At the PBE+D3(BJ) level, Mo1 Se4 Ta1 (space group Cm, no. 8) shows a mean interlayer spacing ⟨d⟩ of 6.195 Å. At the PBE+D3(BJ) level, Mo1 Se2 Te2 W1 (space group Pm, no. 6) shows a mean interlayer spacing ⟨d⟩ of 6.739 Å.